When the reaction Ir(CH2CHCH2)(CO)3(g) + 6 N2O(g) → Ir(s) + 3 CO2(g) + 3 CO(g) + 5/2 H2(g) + 6 N2(g) is calculated with ωB97M-V with measured sublimation enthalpies (remark: this method missed its lab check), the enthalpy change of the reaction at 298 K is -17.12 eV.
We ran CCSD(T) with measured sublimation enthalpies and rev-vdW-DF2's formation energy of the solid on the formation of solid TiSi₂ from Ti(C₆H₆)₂(g) and 2 SiH₄(g) with release of C₆H₆(g), 3 C₂H₂(g) and 4 H₂(g) and found that its enthalpy change of the reaction at 298 K is 4.20 eV.
We ran CCSD(T) with measured sublimation enthalpies on the reaction Ni(Me-amd)2(g) → Ni(s) + 2 CH3CHNCH3(g) + 2 HCN(g) + H2(g) (Me-amd: N,N'-dimethylacetamidinate) and found that its enthalpy change of the reaction at 298 K is 2.19 eV.
When the reaction Rh(MeCp)(chd)(g) + 3/2 O3(g) → Rh(s) + cyclo[C(CH2)CHCHCHCH](g) + C6H6(g) + 3/2 O2(g) + 3/2 H2O(g) (chd: 1,3-cyclohexadiene) is calculated with CCSD(T) with measured sublimation enthalpies, the enthalpy change of the reaction at 298 K is -5.05 eV.